wurtzite-derived Zn$_3$WN$_4$, Zn interstitial (Zn$_{i}$), chemical potentials set by the host's decomposition products / r2SCAN with HSE06 band edges (remark: further charges may be stable) / ΔE$_f$(q = +2) with the Fermi energy at the VBM: -0.76 eV / ΔE$_f$(q = +1) with the Fermi energy at the VBM: 1.91 eV / ΔE$_f$(q = 0) with the Fermi energy at the VBM: 4.62 eV
double perovskite Ba$_2$TmNbO$_6$, N at the O position (NO) / r2SCAN with HSE06 band edges (remark: further charges may be stable) / photoluminescence linewidth at room temperature for recombination of a conduction-band electron with the defect in charge state 0: 0.70 eV
Sr$_2$GaSiP (space group No. 11), Ho at the Sr position (HoSr), 2e position (0.23, 0.25, 0.96), grown under conditions most conducive to this defect / r2SCAN+rVV10 with HSE06 band edges (remark: further charges may be stable) / formation energy with the Fermi level at midgap: 0.77 eV
stannite CuZn2GaSe4 (space group I-42m), (101) surface, ending in half a plane of Cu over Se / r2SCAN meta-GGA / displacement of surface copper atoms away from the middle of the slab: -0.94 Å